CH3CH2I(ads) → CH3CHI(ads) + H(ads) on Ru(0001) with 1.3 nm⁻² of preadsorbed 2,3-dimethylbutadiene, 1.59 nm² cell, dmbd: 2,3-dimethylbutadiene
functional: rev-vdW-DF2
remark: this method missed its lab check on clean surfaces' barriers; any barrier to entering the layer is left out; only an estimate, as no saddle converged; further bonds break past the saddle; the top lies below the separated reactants or products
TS energy vs. gas-phase reactant: -0.63 eV

the reaction CH3OH* → CH2OH* + H* on Rh(111) precovered with 1.3 acac per nm², 1.57 nm² cell, acac: acetylacetonate
functional: r2SCAN+rVV10//rev-vdW-DF2
remark: the same calculation in rev-vdW-DF2 missed its lab check on clean surfaces' barriers; any barrier to entering the layer is left out; the slab's lower magnetic state isn't used
TS energy vs. gas-phase reactant: -0.42 eV